According to HSE06 (partly with r2SCAN force constants) + T-matrix and Boltzmann transport, the gold interstitial (Au_i) in 3C-SiC in F-43m (charge state +1, free-carrier scattering neglected, defect concentration 1 × 10²⁰ cm⁻³, T = 300 K, RTA) (remark: the same calculation in r2SCAN missed its lab check on dopants that give free carriers; the defect's scattering is probably a little low; from a small supercell, whose images affect the defect strongly) has a frequency up to which the spectral thermal conductivity integrates to 50% of κ_lat of 5.5 THz and a phonon mean free path ℓ at which the normalised accumulated κ is 50% of 130 nm. At the PBEsol (partly with r2SCAN force constants) + T-matrix and Boltzmann transport level, a phosphorus-for-arsenic substitution (PAs) in cubic BAs (BTE-RTA at 300 K, neutral defect density of 1e20 cm^-3) (remark: the same calculation in r2SCAN missed its lab check) shows a frequency up to which the spectral thermal conductivity integrates to 50% of κ_lat of 3.7 THz and a phonon mean free path ℓ at which the normalised accumulated κ is 50% of 380 nm. At the HSE06 (partly with r2SCAN force constants) + T-matrix and Boltzmann transport level, a cadmium substitutional (CdGe) in alpha-Ge (charge state -2, free-carrier scattering neglected, defect concentration 1 × 10²⁰ cm⁻³, T = 300 K, RTA) (remark: the same calculation in r2SCAN missed its lab check on dopants that give free carriers) shows a frequency up to which the spectral thermal conductivity integrates to 50% of κ_lat of 0.98 THz and a phonon mean free path ℓ at which the normalised accumulated κ is 50% of 920 nm. According to HSE06 (partly with r2SCAN force constants) + T-matrix and Boltzmann transport, C on Ga's site in α-Ga2O3 in R-3c (charge +1, C relaxed off the site, no free-carrier scattering, 1e20 defects/cm³, 300 K, relaxation-time approximation) (remark: the same calculation in r2SCAN missed its lab check on dopants that give free carriers; the defect's scattering is probably a little low) has a frequency up to which the spectral thermal conductivity integrates to 50% of κ_lat of 2.4 THz and a phonon mean free path ℓ at which the normalised accumulated κ is 50% of 51 nm.